1. La2Fe2GeSi (P4mm), neutral Fe vacancy, 24-atom cell, from the pure elements: GGA-PBEsol defect formation energy 1.12 eV
2. tetragonal CoPtNi₆ (P4/mmm): SOGGA density of states within about 0.4 eV of the Fermi energy 1.418 states/eV per atom, spin polarization near the Fermi level -59.71 %, maximum atom-resolved spin moment 1.794 μB
3. trigonal Nb₂MoAlC₂ (P3m1), neutral point defect Mo_Al (next to 6 Al, 3 Mo and 3 Nb), 48-atom supercell, elemental reference states: HSE (remark: doubtful: it includes the strain energy of another functional's geometry) defect formation energy 1.41 eV
4. orthorhombic PbS₂ (Pnnm): GW (G0W0@r²SCAN) theoretical minimum direct band gap 1.616 eV
5. tetragonal CrRh₂ (I4/mmm), (001) surface, 11.0 Å thick film: MS-PBEl work function φ 4.47 eV
6. monoclinic Zr₃TaCr₈ (Cm), point defect Mo_Zr (next to 12 Cr, 3 Ta and 1 Zr), 1 out of 9: MS-B86bl (remark: doubtful: it includes the strain energy of another functional's geometry) substitution energy 0.41 eV
7. rhombohedral CaZrO₃ (R-3), point defect N_O, 1 out of 18: DFT-LDA net magnetic moment of the simulation cell (spin only) 1 μB, maximum atom-resolved spin moment 0.841 μB
8. trigonal Pt₂Si (P31m), point defect Sn_Pt (11-fold site), 1 out of 18: GGA-PBEsol (remark: doubtful: the cell's symmetry or starting geometry may have kept it from a lower structure) substitution energy 1.71 eV